Computed values

Task: estimate the GGA-PBEsol result for As4S8Si (F-43m) (at 4.5 GPa).
Answer: calculated minimum vertical band gap 1.720 eV

Q: What does HSE06 hybrid DFT give for Co2Cu3Ni2Pt (Fmmm) (remark: doubtful: it relaxed to a cell whose proportions differ from the given one's by over 8%)?
A: The magnetic moment per atom is 0.76 μ_B/atom.